Simulation summary

| formula | space group | functional | energy of mixing from LaSO and LaTeO in the Cmce structure [meV/atom] |
|---|---|---|---|
| La2O2STe | Aem2, No. 39 | DFT-PBE | -1.606 |